Crystal & Symmetry & Theory & Bulk modulus [GPa] \\
\hline
Ra$_2$AsI & R$\bar{3}$m, rhombohedral & rev-vdW-DF2 & 25 \\
Sr$_2$Zn$_3$NiSi$_4$N$_2$ & C222, orthorhombic & PET-OMat-S (machine-learned potential) & 87 \\
ZrCoPtZn & F-43m & PBEsol & 177 \\
Hf$_2$IrNi$_3$ & R$\bar{3}$m, rhombohedral & PBEsol & 219 \\